DFT results

crystal & case & theory & remark & (+2/+1) charge transition level above the VBM of 4H-SiC [eV] & +2/+1 defect level measured down from the conduction-band bottom of 4H-SiC [eV] & E(+2/+1) − E$_V$, with E$_V$ of amorphous SiO$_2$ [eV] & energy from the +2/+1 transition level up to the amorphous SiO$_2$ CBM [eV] \\
\hline
missing C atom near the SiO$_2$/4H-SiC(1-100) interface & 2.0 Å into the 4H-SiC from interface 1, at a site bonded to 4 Si & hybrid DFT (HSE06) & one site in one model; the defect moves or rebonds away from this site; includes a wider rearrangement of the stack; this method missed its lab check & 1.53 & 1.61 & 3.68 & 3.79 \\